Computed values

According to rev-vdW-DF2 on r2SCAN+rVV10 geometries, the reaction Si-N + HF → Si-F + H-N of one molecule with one Si-N bond in Si36N22C28H54 model of a-SiCN:H at 39 at% H (at one 1.77 Å bond picked as typical, with the attacked Si bonded to 1 N and 3 C, and the leaving N to 3 Si at angles of 113° and 119° to the bond) (remark: barely checked against measurements; the glass is a bond-switching model; probably about 0.2 eV too low, to judge by coupled cluster on molecules; the highest of 2 saddles) has an energy of the activated complex relative to the free gas and the bare glass of 0.79 eV and a barrier to reaction from the molecule's energetically most favourable state beside the bond of 1.34 eV.

At the HSE06-D3(BJ)//r2SCAN+rVV10 level, the reaction N-[C3H7Cl2Si]* + MoO2Cl2 → N-MoOCl2(O[C3H7Cl2Si])* at a full inhibitor layer of trichloro(propyl)silane (bound by Si(nPr)Cl3 + H* → SiC3H7Cl2* + HCl; 2.6 per nm²), less one molecule per cell, on a-Si3N4 with 4.3 NH2/nm² and 4.3 NH/nm² (1.16 nm² cell) (remark: not checked against measurements; an unconfirmed saddle; its edge-sharing tetrahedra may be unusually reactive; one patch of a glass that a learned potential made; the slab has a lower form) shows an E_TS relative to the separated reactants of 1.21 eV and a barrier height measured from the adsorbed state of 1.93 eV.